Calculated properties

MACE-MPA-0 (machine-learned potential) predicts that Al6P3SbAs2 in Cm has a Hill-averaged shear modulus GH of 36.10 GPa, a Young's modulus (Voigt–Reuss–Hill average) of 94.24 GPa, a Poisson's ratio νH in the Hill approximation of 0.305, an empirical Vickers hardness estimate of 5.451 GPa, a speed of sound (longitudinal, polycrystalline) of 6.360 km s⁻¹ and an aggregate shear-wave velocity VS of 3.367 km s⁻¹.
PBEsol predicts that tetragonal PbGeP₂ in I-42d, #122 (on the lattice of CdGeP2) (remark: without LO-TO splitting) has an ω_max(Γ) of 435 cm^-1.
SCAN+rVV10 gives SrAl4O7 in C2/c (+1% biaxial strain in the (001) plane) an elastic strain energy of 1.655 meV per atom and a direction-averaged in-plane stress σip (positive for tension) of 2.168 GPa.
PBEsol gives tetragonal Lu₂NBi in P4/nmm, #129 (on the lattice of La2NBi) (remark: without LO-TO splitting) an ω_max(Γ) of 500 cm^-1.
M06 gives Na2GeMoN4 in I-4 (-1.6% uniaxial strain along [001]) a theoretical E_gap of 3.76 eV.
B1WC gives cubic trilithium phosphate in P-43m, #215 a theoretical Eg^dir of 7.387 eV. Experiment gives Li3PO4 (γ, Pnma) a band gap of 8.0 eV (single crystal).
r2SCAN gives cubic Cr₃V in Fm-3m, #225 a formation energy from the elements of 0.14 eV per atom.
PBEsol predicts that Ca2PdGe in Amm2 has a mean density of states in a window of roughly ±0.2 eV centred on EF of 0.652 states/eV per atom, a mean carrier speed at the Fermi energy of 3.935 10⁵ m/s, a Hill-averaged shear modulus GH of 16.28 GPa, a Young's modulus (Voigt–Reuss–Hill average) of 43.69 GPa, a direction-averaged Drude plasma frequency of 3.853 eV and a bulk resistivity × MFP, directional mean of 16.53 10⁻¹⁶ Ω m².
PBEsol predicts that TaGeSe2 in P-6m2 has a mean density of states in a window of roughly ±0.2 eV centred on EF of 0.433 states/eV per atom, a mean carrier speed at the Fermi energy of 4.337 10⁵ m/s, a Hill-averaged shear modulus GH of 29.33 GPa, a Young's modulus (Voigt–Reuss–Hill average) of 77.59 GPa, a single-crystal elastic constant C11 of 142.1 GPa and a single-crystal elastic constant C12 of 38.87 GPa.
r2SCAN predicts that TaSbO5 in P4/n has a mean electronic dielectric constant ε∞ of 4.343, a long-wavelength refractive index n∞ averaged over polarisation directions of 2.084 and a signed birefringence (nε − nω) of 0.019.
PBEsol predicts that MgAg5 in P-62m has a ρ(300 K) of 3.0 μΩ-cm.
r2SCAN predicts that tetragonal Nb₄N₅ in I4/m, #87 (+1.5% uniaxial strain along [100], other dimensions held) has a mean density of states in a window of roughly ±0.2 eV centred on EF of 0.216 states/eV per atom, an elastic strain energy of 4.150 meV per atom and a uniaxial stress σ (positive in tension) of 7.585 GPa.